Computed values

Crystal, Symmetry, Theory, Result
tetragonal TiMn5Al4, P4/mmm, r²SCAN, formation energy from the elements -0.27 eV/atom
monoclinic C13H14FNO7S, P21, r2SCAN+rVV10, minimum hydrogen–oxygen bond distance d_min 0.97 angstrom; minimum hydrogen–nitrogen bond distance d_min 1.03 angstrom; minimum carbon–hydrogen bond distance d_min 1.08 angstrom; minimum carbon–oxygen bond distance d_min 1.24 angstrom; minimum carbon–fluorine bond distance d_min 1.35 angstrom; nearest-neighbour spacing d(C–C) 1.38 angstrom
orthorhombic Zr2Rh5As, Pbam, r²SCAN, Bader volume averaged over Zr sites 11.8 Å3; Bader volume averaged over Rh sites 16.7 Å3; Bader volume averaged over As sites 15.3 Å3
cubic Sr2VWO6, Fm-3m, r2SCAN+U, volume 12.4 Å³/atom
Na2In2TeS6, C2/m, r²SCAN, theoretical E_g (direct) 2.29 eV; theoretical band gap including spin-orbit coupling 1.73 eV
monoclinic Rh2Bi5, C2/c, r2SCAN+rVV10, principal EFG component V_zz at the Rh site 1.56 ×10²¹ V/m²; asymmetry parameter of the electric field gradient at Rh 0.55
monoclinic Na2MnScSe4, P2/m, r²SCAN, formation energy from the elements -1.41 eV/atom
FrDyTe4, P4/nbm, r2SCAN+rVV10, hole effective mass m_h* in the (001) plane 0.26 m_e
monoclinic RbCrMoF6, C2/c, r2SCAN+U, formation energy from the elements -2.81 eV/atom
Sr3Pd8In, R3m, r²SCAN, ⟨q_Bader⟩(Sr) 1.33 e; ⟨q_Bader⟩(Pd) -0.55 e; ⟨q_Bader⟩(In) 0.41 e
CaMg6In6, Immm, r²SCAN, resistivity–mean free path product along the worst axis 24.6 ×10⁻¹⁶ Ω m²
monoclinic CrRh, C2/m, r²SCAN, plasma frequency 4.08 eV; √⟨v_F²⟩ 3.44 ×10⁵ m/s; product of electrical resistivity ρ and carrier mean free path λ 11.1 ×10⁻¹⁶ Ω m²; lowest free-carrier plasma energy 2.97 eV; max. plasma freq. 4.55 eV; best-axis ρλ 9.28 ×10⁻¹⁶ Ω m²
orthorhombic BaCu2As4, Fddd, r²SCAN, ⟨q_Bader⟩(Ba) 1.42 e; ⟨q_Bader⟩(Cu) 0.15 e; ⟨q_Bader⟩(As) -0.43 e
Ti3RuRh2, P4/mmm, r²SCAN, L* 75; CIELAB a* 1; CIELAB yellow-blue coordinate b* -3; C* (CIELAB color) 3
monoclinic PaPuCl5, P21/m, r2SCAN+rVV10, theoretical E_g (direct) 0.31 eV; theoretical band gap including spin-orbit coupling 0.22 eV
orthorhombic K2PdO2, Immm, r²SCAN, O quadrupolar coupling constant C_Q (absolute value) 5.14 MHz; highest NQR transition frequency for O 1.45 MHz